formula	symmetry	case	functional	volume [Å³ per atom]
C5Ge3Sn4Ta4	P3m1	-	rev-vdW-DF2	18.4
ordered Hf0.25Zr0.25Ti0.5Si0.5Ge0.5	Pm	-1% (100) biaxial strain	DFT (PBE)	16.7